First-principles data

We ran PET-OMat-S (machine-learned potential) on BaSrAlNbO₆ [No. 216] and found that its Debye temperature from elastic wave velocities is 577.9 K. When Nb₂Os [No. 164] is calculated with MACE-MPA-0 (machine-learned potential), the modulus of rigidity (Hill average) is 81.98 GPa, the aggregate Young's modulus Y (VRH) is 223.7 GPa, the elastic stiffness coefficient c11 is 393.6 GPa, the elastic stiffness coefficient c12 is 234.6 GPa, the elastic stiffness coefficient c13 is 220.6 GPa and the elastic stiffness coefficient c33 is 341.4 GPa.